- Ru2PtNi (P4mm), (110) surface, thickness t = 3.8 Å: PBE WF 5.2 eV